splitting of cyclo[CH2CH2CH2CHCHCH] into cyclohexa-1,3-diene and atomic hydrogen on rhodium (211) (all species adsorbed), chd: 1,3-cyclohexadiene | rev-vdW-DF2 | C-H separation at the saddle point for the dissociating bond 1.46 Å | abs(ν_imag) at the TS, rigid slab 725 cm⁻¹ | total net Bader charge of the adsorbed species in the TS geometry -0.02 e | zero-point energy correction to the forward activation energy -0.14 eV
the reaction CH3CH* → CH3C* + H* on Ru(0001) | rev-vdW-DF2 | C-H separation at the saddle point for the dissociating bond 1.43 Å | abs(ν_imag) at the TS, rigid slab 470 cm⁻¹ | total net Bader charge of the adsorbed species in the TS geometry -0.39 e | zero-point energy correction to the forward activation energy -0.06 eV
CH3CH2CH3* dissociation to CH3CH2CH2* + H* at the (211) surface of iridium | rev-vdW-DF2 | C-H separation at the saddle point for the dissociating bond 1.50 Å | abs(ν_imag) at the TS, rigid slab 808 cm⁻¹ | total net Bader charge of the adsorbed species in the TS geometry 0.08 e | zero-point energy correction to the forward activation energy -0.10 eV
surface reaction CH3CCHCCH* + O* ⟶ CH2CCHCCH* + OH* on the Mo(321) slab | rev-vdW-DF2 | C-H separation at the saddle point for the dissociating bond 1.61 Å | dTS(H-O), forming bond 1.16 Å | abs(ν_imag) at the TS, rigid slab 1112 cm⁻¹ | total net Bader charge of the adsorbed species in the TS geometry -2.62 e | zero-point energy correction to the forward activation energy -0.12 eV